{"formula": "BaAg2U2S7", "sg": "I4/mmm", "xc": "r²SCAN+rVV10", "states at the Fermi level per eV per atom of its element (Ag 4d)": 0.054, "states at the Fermi level per eV per atom of its element (Ba 5d)": 0.009, "states at the Fermi level per eV per atom of its element (U 6d)": 0.022, "states at the Fermi level per eV per atom of its element (U 5f)": 0.57, "states at the Fermi level per eV per atom of its element (S 3p)": 0.044}
{"formula": "La3Ag4Al2", "sg": "C2/m", "xc": "r²SCAN", "states at the Fermi level per eV per atom of its element (La 5d)": 1.10, "states at the Fermi level per eV per atom of its element (La 4f)": 0.14, "states at the Fermi level per eV per atom of its element (Ag 4d)": 0.071, "states at the Fermi level per eV per atom of its element (Al 3p)": 1.10}